Computed values

Calculations on K$_{3}$LaTb$_{2}$S$_{6}$ (#12) with MACE-MPA-0 (machine-learned potential) yield a bulk modulus of 38 GPa.

With GGA-PBEsol, we obtain for MgHgTeSe (#8) a bulk modulus of 43 GPa.

With HSE06, we obtain for CdSiF6 (Fm-3m) a bulk modulus of 81 GPa.

With PET-OMat-S (machine-learned potential), we obtain for HfZrTi$_{8}$Mn$_{2}$ (#2) a bulk modulus of 117 GPa.